First-principles data

We ran r2SCAN on the Ti–vacancy pair (Va(Ir)–Ti(Ir)) in Ir (most stable configuration on the diffusion path) (remark: a rival form or path lies close; the same calculation in PBEsol missed its lab check) and found that its relaxation volume is -4.6 Å3. We ran scalar-relativistic Hartree-Fock on the N–Nb pair (neutral atoms, isolated) (lowest electronic state obtained, classical binary collision, repulsive part of the potential only, energy in the centre-of-mass frame) (remark: not checked against measurements) and found that its transport cross section at 100 eV is 2.50 Å², its transport cross section at 300 eV is 1.53 Å², its transport cross section at 1000 eV is 0.739 Å² and its transport cross section at 3000 eV is 0.326 Å². When the gas-phase protolysis Cu(acac)2 + CH3OH → Cu(CH3O)(acac) + Hacac (Hacac: acetylacetone (enol), acac: acetylacetonate) is calculated with r2SCAN-D4//ωB97X-D3(BJ) (remark: the same calculation in ωB97M-V missed its lab check on transition metals' reaction enthalpies), the ΔH_r(T = 298 K) is 96.3 kJ mol⁻¹. When HCl on GaAs(110) with full OH coverage of the top Ga atoms and full H coverage of the top As atoms (one per atom) (coverage 0.74 per nm², reacted: split into Cl (on Ga) and OH2 (with OH from the surface, unbound), 1 Cl-H bond opened) is calculated with rev-vdW-DF2//r2SCAN+rVV10 (remark: not checked against measurements; the surface is metastable, as it has a lower form), the reactive adsorption energy relative to the gas-phase molecule (negative = exothermic) is -1.25 eV. We ran scalar-relativistic r2SCAN on an isolated pair of neutral Y and Rh atoms (lowest electronic state found, spin-unrestricted) (remark: spin-contaminated, so the true ground state's may differ) and found that its net number of unpaired electrons at 0.35 Å is 0.00, its net number of unpaired electrons at 0.4 Å is 2, its net number of unpaired electrons at 1.5 Å is 0.00 and its net number of unpaired electrons at 1.6 Å is 0.00. We ran r2SCAN on Si-terminated MnP-type RhSi(100) with a flat, clean surface (cut with its top layer 0.73 Å above the next (Si) layer, primitive surface cell) (remark: not checked against measurements) and found that its fraction of electrons reflected into a different band is 0.01. We ran r2SCAN+rVV10 on the reaction SiMe3(NMe2) → SiMe3* + NMe2* (opening one of the surface's Si-O bonds; SiMe3(NMe2) = (dimethylamino)trimethylsilane) on a-SiO₂ (F coverage: 4.1 nm⁻²) (simulation cell cross-section 1.45 nm²) (remark: an unconfirmed saddle; one patch of a glass that a learned potential made; the slab has a lower form) and found that its Bader net atomic charge of the reacting O at the saddle point is -1.69 e and its Bader net atomic charge of the reacting N at the saddle point is -1.48 e. When a bilayer of WSSe (S-W-Se from the bottom) on MoSe2 in AbA BaB stacking (sites lettered from the bottom, anions in capitals, strained to a common lattice) is calculated with r2SCAN+rVV10 (remark: not checked against measurements), the spacing of the atomic planes bounding the van der Waals gap is 3.192 angstrom, the ΔV (top vacuum − bottom vacuum) is 671.8 mV, the interlayer C-mode frequency (rigid-layer approximation) is 16.2 cm^-1, the interlayer breathing frequency ω_LB in the rigid-layer model is 29.1 cm^-1 and the net number of electrons transferred per unit area from the lower layer to the upper layer is 1.15 ×10¹² cm⁻². We ran r2SCAN ΔSCF on r2SCAN+rVV10 geometries on an N atom (in C5H15N2Si; bonded to 2 C and Si) of reacted SiMe2(NMe2)2 (split into C5H15N2Si (on W) and CH3 (on W)) on bare W(110) (coverage 0.88 per nm²) (remark: its lab check passed, but had no case like this; other products may be lower) and found that its N 1s BE (vs. E_F, one-point calibration to experiment) is 398.28 eV. When an O–N defect pair (Oᵢ–Nᵢ) in 4H-SiC (4H polytype, charge -1, Cs symmetry, local vibrational mode: the 5th highest of 5, in a phonon gap) is calculated with r2SCAN (remark: its lab check passed, but had no case like this), the harmonic frequency ω is 689 cm^-1, the localised-mode wavenumber in the harmonic approximation for ¹⁵N rather than ¹⁴N on the defect's N site is 687 cm^-1 and the harmonic frequency ω with the defect oxygen atom labeled as ¹⁸O instead of ¹⁶O is 687 cm^-1. When 4H-SiC (P63mc) with a substitutional B concentration of 1.3×10²¹/cm³ (2.78% of Si lattice sites) (neutral impurity under periodic boundary conditions, hexagonal-layer site surrounded by 4 C, site-symmetry group 3m, cell held at the undoped r2SCAN lattice, without spin-orbit coupling) is calculated with LAK on r2SCAN geometries (remark: not checked against measurements; another form is close in energy, and other methods may prefer it), the Fermi level position below the valence band maximum is 0.192 eV and the E_CBM − E_F is 3.148 eV. When Mg_Ti–V_O at the 180° (100) DW in t-PbTiO₃ (lattice parameters a and b constrained to those of SrTiO₃, defect pair with q = 0 at (0.5, 0.5, 0.5) and (0.5, 0.5, 0) in nonpolar parent coordinates, areal pair density 1/(65 Å²), migrating wall held planar) is calculated with r2SCAN on r2SCAN+rVV10 geometries (remark: not checked against measurements; the defect partly reverses its neighbours), the energy barrier for the domain wall to step through the defect in the easier direction is 0.180 eV, the ΔE‡ of the domain-wall step through the defect, harder direction is 0.187 eV, the overall migration barrier of the domain wall past the defect in the easier direction is 0.443 eV and the ΔE_barrier for the DW to pass the defect, overall, harder direction is 0.639 eV. We ran r2SCAN on an O atom (bonded to 1 In, 1 Ga and 2 Zn; 2.90 Å from the defect) at an O vacancy holding one H (charge +1; as H on metal; the missing O was bonded to 3 In and 1 Zn; nearest metals In at 2.1 Å, In at 2.3 Å, In at 2.4 Å, Zn at 2.4 Å and Zn at 3.0 Å) in non-crystalline InGaZnO₄ (remark: not checked against measurements; a learned potential made the glass; without the cell's charged background, about 0.2 eV higher per unit of positive charge; with the core hole its sign may differ) and found that its ΔE_B(O 1s, initial state) with respect to the pristine-film O average is 0.44 eV and its initial-state oxygen 1s core-electron binding energy minus that of the same atom without the defect is 0.23 eV. We ran RPBE on rescaled rev-vdW-DF2 geometries on Si in place of one Zr atom 4.6 Å below the Si-terminated ZrSi2(021) surface (axes c < a < b) (remark: the same calculation in rev-vdW-DF2 missed its lab check on pure metals; metastable, as a structure with a displaced host atom lies lower) and found that its energy to replace one zirconium atom with silicon using the elemental solids as reservoirs is 4.51 eV. When EtI adsorbed on bare β-Mo2N(001) (adsorbed as the whole molecule, 0.69 per square nanometre) is calculated with r2SCAN+rVV10 (remark: the surface is metastable, as it has a lower form; at best metastable, as a reacted form is lower in r2SCAN+rVV10), the surface distortion energy is 0.16 eV, the adsorbate distortion energy is 0.13 eV, the adsorbate-slab interaction energy, excluding deformation energies is -1.56 eV and the non-local dispersion part of the adsorption energy is -0.43 eV. We ran r2SCAN on C on N's site next to O on N's site in β-Si3N4 [P63/m] (in its lowest form at each charge) (remark: the pair may not be bound; not checked against measurements) and found that its lowest principal value of the elastic dipole tensor for q = +2, E_F = E_VBM (positive = expansive) is -12.3 eV, its middle of the three eigenvalues of the elastic dipole P, charge state q = +2, Fermi level pinned at the VBM, P > 0 for expansion is 7.4 eV and its largest principal value of the elastic dipole tensor in charge state +2 with the Fermi level at the VBM (positive for lattice expansion) is 7.4 eV. When the removal of one surface atom as InCl3(g) on hydroxylated bixbyite In2O3(111), with 3.4 bridging OH per nm², after adsorbing 2.3 HCl per nm² (1.78 nm² cell) is calculated with r2SCAN+rVV10 (remark: not checked against measurements; a rebuilt layer, which a real surface needn't reach; an upper bound), the lowest removal energy found among the sites, with any ligands supplied by the surface is 6.38 eV. We ran PBEsol on B-doped tetragonal (P42/nmc) Hf₀.₅Zr₀.₅O₂ with B on 6.25% of cation sites and compensating vacancies on 1.56% of O sites (relaxed lattice parameters and positions (zero stress), one Hf₁₅Zr₁₅B₂O₆₃ SQS, no configurational averaging) (remark: the same calculation in r2SCAN+rVV10 missed its lab check; the tetragonal cell is distorted, and is tetragonal only on average) and found that its ΔE relative to the polar Pca2_1 phase is -7.7 meV per formula unit. When wurtzite-structure GaN with 8.33% of its cation sites occupied by B ((0001) thin film, in-plane biaxial strain -3%, one Ga₄₄B₄N₄₈ quasirandom supercell, homogeneous ferroelectric switching along the path through the planar h-BN-like configuration) is calculated with r2SCAN+rVV10, the volume per cation site at the transition state is 23.73 Å3, the saddle-point c/a ratio is 1.967 and the theoretical bandgap (at the transition state) is 2.18 eV. When the gas-phase reaction [BCl2(OH)]2 → 2 BCl2(OH) is calculated with ωB97M(2)//PBE0-D3(BJ) (remark: not checked against measurements; the dimer is a loose pair), the ΔH_diss at 298 K is 21.7 kJ mol⁻¹. When wurtzite AlN with Lu on 33.3% of the cation sites ((0001) film at 0% biaxial strain, one quasi-random Al32Lu16N48 cell) is calculated with HSE06 on r2SCAN+rVV10 geometries (remark: this method missed its lab check), the theoretical bandgap (counting any defect levels) is 4.29 eV. We ran HSE06 ΔSCF on an O atom (bonded to 2 Hf at 2.03 to 2.17 Å and 1 Zr at 2.16 Å; 5.7 Å into the orthorhombic Hf0.5Zr0.5O2 from the interface) in a stack of orthorhombic Hf0.5Zr0.5O2(100) on amorphous SiO2 (remark: atoms' shifts narrowly missed their lab check; one small model of the interface; the alloy is an ordered stand-in) and found that its O 1s photoelectron peak shift in binding energy, zeroed at the mean line within the orthorhombic Hf₀.₅Zr₀.₅O₂ film is -0.23 eV. When the reaction Ru(CH3CH(CH2)CH3)Cl(CO)3* → Ru(CH3C(CH2)CH3)Cl(CO)3* + H* on Al-terminated RuAl(100) is calculated with harmonic transition-state theory on optB88-vdW//rev-vdW-DF2 (remark: the same calculation in rev-vdW-DF2 missed its lab check on barriers; the barrier may be too low, as DFT didn't follow the whole path; a much lower path may exist; no saddle was found on the path), the log10(k_f/s⁻¹) at 200 °C is 0.0, the log10(k_f/s⁻¹) at 300 °C is 2.3, the log10(k_f/s⁻¹) at 400 °C is 3.9 and the log10 of the reverse rate constant in s⁻¹ at 300 °C, per site at unit coverages is 4.1. We ran HSE06-D3//r2SCAN+rVV10 on Hf(OMe)4 adsorbed on amorphous Al2O3 with 7.2 OH per nm² (coverage 0.90 per nm², intact) (remark: not checked against measurements; partly dissociated, with a bond stretched by over 18%; one small patch, and a learned potential made the glass; counts from the monomer, though the vapour can be largely dimers; the surface is metastable, as it has a lower form; a bond of the surface opens) and found that its E_ad (negative values indicate attraction to the surface) is -2.82 eV.